Within r²SCAN, monoclinic Co4VHf3Si4 (space group Pm) is found to have a mean distance from Hf to its 16 nearest neighbours of 2.925 Å and a mean distance from V to its 16 nearest neighbours of 2.881 Å.